Simulation summary

CsCl-type RhIn, r2SCAN structure | LAK + Boltzmann transport with a constant mean free path (remark: the same calculation in r2SCAN missed its lab check; the lattice has imaginary phonons at 295 K in one or more functionals; the mean Hall coefficient's sign depends on the scattering that is assumed) | 295 K ordinary Hall coeff. (low field, − for electrons, + for holes) -2.04 ×10⁻¹⁰ m³/C